First-principles data

Formula  Space group  Case  Method  Remark  Result
CuVO3F  P-1  -  DFT (r2SCAN)  -  Cu-projected ⟨ωph⟩ 202 cm-1; V-projected ⟨ωph⟩ 365 cm-1; O-projected ⟨ωph⟩ 455 cm-1; F-projected ⟨ωph⟩ 297 cm-1
orthorhombic B3CoLaO7  Cmme, #67  at a temperature of 300 K  r2SCAN+U  -  force from third-order IFCs as % of that from second-order IFCs at classical thermal displacements 11; percent 4-phonon contribution to τ⁻¹ of heat-carrying phonons 6; off-diagonal contribution to lattice thermal conductivity in percent 6
hexagonal Ba2I6Sr  P-62m, #189  -  r2SCAN+rVV10  -  average on-site IFC (Ba) 46 N/m; average on-site IFC (Sr) 47 N/m; average on-site IFC (I) 43 N/m
Ba3Ta2S8  R-3m  -  r2SCAN+rVV10  has imaginary modes  frequency of the most unstable phonon mode -46 cm-1; maximum phonon frequency 488 cm-1; highest long-wavelength LO phonon frequency ωLO 488 cm-1